harmonic transition-state theory on optB88-vdW//rev-vdW-DF2 gives the reaction CCHCCHCO* → CHCCHC* + CO* on Ru(0001) (remark: the same calculation in rev-vdW-DF2 missed its lab check on barriers) a 200 °C forward rate constant, log10(k/s⁻¹) of 4.2, a 300 °C forward rate constant, log10(k/s⁻¹) of 5.9, a 400 °C forward rate constant, log10(k/s⁻¹) of 7.1 and a log₁₀(k_−1/s⁻¹), reverse step, per site with θ = 1 for each reacting adsorbate, T = 300 °C of 0.3.
hybrid DFT (HSE06) predicts that a pair made of Mg replacing Si and O replacing N in beta-Si3N4 (charge +1, spin 1, on the N site with 3 Si at a mean 1.74 Å, about C1 symmetry, nucleus: Si with 4 N at 1.71 to 1.74 Å, 1.74 Å from the atom with the most spin) (remark: the isotropic part lacks core polarization) has an isotropic hyperfine constant a(²⁹Si) of 14.2 MHz and a ²⁹Si dipolar hyperfine coupling T (A∥ = a_iso + 2T) of -0.18 MHz.